MgIrIn [P42/mmc, no. 131] | r2SCAN meta-GGA | electric field gradient (EFG) Vzz at magnesium nuclei 4.08 ×10²¹ V/m² | asymmetry parameter of the electric field gradient at Mg 0.61 | absolute value of the nuclear quadrupole coupling constant of magnesium 19.7 MHz | highest pure quadrupole resonance frequency of magnesium 5.55 MHz | electric field gradient (EFG) Vzz at indium nuclei 32.5 ×10²¹ V/m² | asymmetry parameter of the electric field gradient at In 0.46
Sr4Pd [Pm-3m, no. 221] | r2SCAN meta-GGA | incompressibility 20 GPa
Cs2PaBr5Cl [I4mm, no. 107] | r²SCAN+rVV10 | energy above the ground-state hull 3 meV/atom | cohesive energy (E_coh) 3.94 eV/atom | crystallographic density Dx 4.68 g/cm³ | spin-orbit-corrected formation energy per atom -2.035 eV/atom
Zr2Cu2Sn [Cmmm, no. 65] | r2SCAN meta-GGA | mean Bader atomic volume of zirconium 15.7 Å³ | mean Bader atomic volume of copper 16.2 Å³ | mean Bader atomic volume of tin 25.9 Å³
Hg4SeS3 [Pmn21] | HSE06 with spin–orbit coupling | effective mass of holes mh along the highest-mass direction 1.3 m₀ | DOS effective mass m*_DOS (holes) 1.0 m₀ | valence band effective density of states Nv at 300 K 2.6e+19 per cm³
Na4Ni3Sb2O10 [C2/m, no. 12] | r²SCAN+U | electron effective mass along b 0.39 m₀ | a-axis electron effective mass 0.40 m₀ | conduction-band effective mass normal to the (001) plane 0.49 m₀
BaInCl3 [P21/m, no. 11] | r²SCAN+rVV10 | mean Bader atomic volume of barium 25.8 Å³ | mean Bader atomic volume of indium 32.7 Å³ | mean Bader atomic volume of chlorine 31.8 Å³
Mg15Zr [P-6m2] | r2SCAN meta-GGA | CIE 1976 lightness 91 | a* coordinate in CIELAB color space 2 | CIELAB b* -1 | metric chroma C*ab 3